Computed values

At the hybrid DFT (HSE06) level, a Ga vacancy in the interface region of an Al2O3 overlayer on Ga-terminated GaAs(001) (distance into GaAs from interface 1 of 0.1 Å, interface 1 being the upper (001) face of GaAs with cation termination, against Al2O3, neighbours 2 As + 3 O) (remark: one site in one model; includes a wider rearrangement of the stack; the defect moves or rebonds away from this site; not converged with the cell's size; this method missed its lab check) shows an E(+1/-1) − EV, with EV of GaAs of 0.24 eV, a trap depth below the GaAs conduction band edge, +1/-1 transition of 1.00 eV, a (+1/-1) charge transition level above the VBM of amorphous Al2O3 of 3.01 eV and a thermodynamic transition level (+1/-1), energy below the conduction band minimum of amorphous Al2O3 of 2.43 eV.